Calculated properties

Compound & Symmetry & System & Functional & Remark & Result \\
\hline
fluorinated monoclinic-phase HfO$_2$(001), 7.6 bridging F per nm², after adsorbing 5.7 HF per nm² & - & removal of one surface atom as HfF4(g), 1.05 nm² slab cell & RPBE//r2SCAN+rVV10 & not checked against measurements; a rebuilt layer, which a real surface needn't reach; an upper bound; the starting surface has a lower form & removal energy at the easiest site found, with any ligands taken from the surface 1.32 eV \\
β-Ga2O3 & C2/m & Zn on Ga's site next to a vacancy of O, charge 0, spin 1/2, on the O site with 3 Ga at a mean 1.91 Å and the Ga site with 6 O at a mean 2.00 Å, about C1 symmetry, nucleus: O with 3 Ga at 1.84 to 1.95 Å, 1.85 Å from the atom with the most spin & DD-PBE0 on HSE06 geometries & this charge is never the stable one & isotropic ¹⁷O HFCC -51.7 MHz; uniaxial hyperfine constant b of the oxygen-17 nucleus (A∥ = a + 2b) -10.5 MHz; ¹⁷O NQCC 6.69 MHz; spin density integrated over the atom's Voronoi cell 0.064 electrons \\
α-cristobalite SiO2(101) with 4.9 single silanols per nm² & - & band of the skeletal bend at C bonded to O and Ru (mixed with the skeletal bend at Ru bonded to seven C and O; skeletal bend at CH bonded to two C and Ru; the highest in wavenumber of 3 such; 2 modes per cell) at the reacting site before the step O-Ru(C5H5)(CO)2* + H2O → O-Ru(OH)(CO)2* + CpH (earlier: RuCpEt(CO)2 binds at O-H and loses Et as C2H6), 1.6 nm² cell & r2SCAN+rVV10 & such values missed their lab check in r2SCAN+rVV10 & harmonic vibrational frequency of the band's lowest mode 579 cm-1; harmonic wave number of the uppermost mode in the band 594 cm-1 \\
diamond (Fd-3m) with B on 3.12% of the C sites (5.5×10²¹ cm⁻³) & - & periodic array of neutral dopants, at the undoped r2SCAN lattice, no spin-orbit coupling & r²SCAN & the same calculation in HSE06 missed its lab check & calculated Δ(E$_C$ − E$_V$) of the pristine host with the same density p of jellium-compensated holes 0.052 eV; optical effective mass of the undoped host with the same number of holes in a jellium background 0.553 m_0; unscreened free-carrier plasma energy of the dopant-free host under p-type jellium doping to the same carrier concentration 3.72 eV \\
zircon-type HfSiO$_4$ & - & Si–Y complex (Si$_\text{Hf}$–Y$_\text{Hf}$), charge -2, spin 1/2, about C1 symmetry, nucleus: O with 2 Si at 1.65 to 1.70 Å and 1 Y at 2.39 Å, 1.7 Å from the atom with the most spin & r2SCAN on HSE06 geometries & in a test radical the isotropic part was over 25% off the all-electron value & isotropic ¹⁷O HFCC -64.1 MHz; uniaxial hyperfine constant b of the oxygen-17 nucleus (A∥ = a + 2b) -7.06 MHz \\
the reaction N2H4* → NH2NH* + H* on Ru(0001) precovered with 1.3 chd per nm² & - & 1.59 nm² cell, chd: 1,3-cyclohexadiene & RPBE//rev-vdW-DF2 & the search may have missed a lower arrangement of the layer; any barrier to entering the layer is left out & E$_{TS}$ − E(gas-phase reactant) 0.43 eV \\
Hf$_{0.5}$Zr$_{0.5}$O$_2$ + 3.12 at.% Sc + 3.12 at.% P (cation basis), orthorhombic Pbca, antipolar & - & fully relaxed, single Hf$_{15}$Zr$_{15}$ScPO$_{64}$ SQS & r2SCAN+rVV10 & - & effective coordination number of P 4.0; average first-shell bond length of P 1.561 Å; effective coordination number of O 3.2; average first-shell bond length of O 2.097 Å \\
p(2×2)-O/Ir(111) (0.25 ML, fcc hollow) & - & C atom (bonded to 3 H and Si; C-Si 1.91 Å) of intact adsorbed SiMe3(NHSiMe3), 0.98 nm⁻² coverage & PBEsol ΔSCF on r2SCAN+rVV10 geometries & not checked against measurements & core-level C 1s binding-energy shift (relative to C bonded to 3 H and Si in gaseous SiMe3(NHSiMe3), 1.87 Å from its heavy neighbour, after adding the adsorbate-free surface's work function) -0.81 eV \\
pristine (0001) facet of α-phase Al$_2$O$_3$ & - & surface Al atom (bonded to 3 O, and to F of the adsorbate; 0.4 Å above the adsorbate-free surface's top heavy atom) beside reacted SF4 (split into F3S (on O) and F (on Al)), 0.73 nm⁻² coverage & r2SCAN ΔSCF on r2SCAN+rVV10 geometries & its lab check passed, but had no case like this; its calibration, in a metal, may not carry over; other products may be lower & Al 2p3/2 binding energy (referenced to the vacuum level of the adsorbate-free surface, calibrated to one measured line) 78.03 eV \\
gaseous MoOS & - & name: oxosulfidomolybdenum & binary-encounter-Bethe (BEB) theory on Hartree-Fock orbitals with an ωB97M-V threshold & not checked against measurements & Maxwellian electron-impact ionization rate coefficient at T$_e$ = 2 eV 3.9e-16 m³/s; Maxwellian electron-impact ionization rate coefficient at T$_e$ = 3 eV 2.7e-15 m³/s \\
rhombohedral perovskite LaAlO$_3$ & - & N–vacancy complex (N$_\text{O}$–V$_\text{O}$), charge +3, atom: Al with 4 O at 1.75 to 1.84 Å and 1 N at 1.87 Å, 1.9 Å from the defect & PBEsol ΔSCF on r2SCAN geometries & such values missed their lab check, which had only other elements & E$_B$(Al 2p) − E$_B$(Al 2p, perfect crystal) -0.01 eV \\
MnCl$_2$(10-14) surface & - & reaction Mn* + 2 Cl* + H2O(g) → Mn vacancy + MnCl(OH)(g) + HCl(g) at a top Mn atom (originally bonded to 5 Cl), 1.58 nm² slab cell & rev-vdW-DF2//r2SCAN+rVV10 & r2SCAN+rVV10 missed its lab check on which materials etch & total reaction energy per atom removed 3.08 eV \\
amorphous Ga-Zn oxide (Ga:Zn = 1:2) & - & Zn atom (bonded to 4 O; 3.11 Å from the defect) at an O vacancy (charge +2; the missing O was bonded to 1 Ga and 3 Zn; nearest metals Ga at 1.8 Å, Zn at 2.2 Å, Zn at 2.3 Å, Zn at 2.3 Å and Zn at 3.1 Å) & r²SCAN & such values missed their lab check; a learned potential made the glass & ⁶⁷Zn quadrupolar coupling constant C_Q 17.2 MHz; quadrupole asymmetry parameter η 0.87 \\
SiO$_2$/strained-Si$_{0.75}$Ge$_{0.25}$(110) (in-plane lattice constant of Si) & - & added B atom (bonded to 2 O at 1.36 Å and 1 Si at 2.07 Å; 1.1 Å into the amorphous SiO2 from the interface) at a Si dangling bond (backed by two O and one Si) with B in place of the Si (charge 0; 1.1 Å into the amorphous SiO2 from the interface) in a stack & HSE & one small model of the interface & q$_{IAO}$(B) in the ground state 0.42 e \\
a-InGaZnO (In:Ga:Zn = 1:4:1) & - & O atom (neighbours Ga at 1.86 Å (which has 3 O), Ga at 1.89 Å (4 O), Ga at 1.93 Å (4 O); 3.22 Å from the defect) at an O vacancy with one H 3.0 Å away (charge 0; as a hydroxyl; the missing O was bonded to 1 In and 2 Ga; the metals nearest to the vacant site are Ga at 1.4 Å, In at 1.7 Å, Ga at 1.7 Å, Ga at 3.3 Å and Ga at 3.4 Å) & r²SCAN & not checked against measurements; a learned potential made the glass; it may ionize in a larger cell & contact hyperfine parameter for O-17 -120 MHz; ¹⁷O hyperfine coupling A$_{xx}$ (smallest-magnitude principal value) -113 MHz; ¹⁷O hyperfine principal value (intermediate in magnitude) -114 MHz; principal ¹⁷O HFCC (largest in magnitude) -133 MHz \\
O3 adsorbed on GaAs(110), with one OH on each top Ga and one H on each top As & - & coverage 0.74 per nm², intact & rev-vdW-DF2//r2SCAN+rVV10 & not checked against measurements; the surface is metastable, as it has a lower form; at best metastable, as a reacted form is lower in r2SCAN+rVV10; a bond of the surface opens & ΔE$_{ads}$ (negative means binding) -1.72 eV \\